Task: estimate the r2SCAN+rVV10 result for rhombohedral Sr₂NiGe (space group R3m).
Answer: bulk modulus B0 27 GPa

Task: estimate the DFT-r2SCAN result for Zr4RhPt (space group I422).
Answer: bulk modulus B0 140 GPa